Calculated properties

HSE06 gives a pair made of O substituting for C and B substituting for C in 4H-carborundum (space group P6_3mc) a trap level Et − Ev (+/0) of 2.48 eV, a trap depth Ec − Et (+/0) of 0.66 eV, a trap level Et − Ev (0/−) of 2.62 eV and a trap depth Ec − Et (0/−) of 0.52 eV.
r2SCAN gives a pair made of Zr substituting for Al and B substituting for Al in AlN (aluminium nitride) (remark: some electrons of B_Al–Zr_Al(-2) may be the host's own) a trap level Et − Ev (−/2−) of 4.94 eV.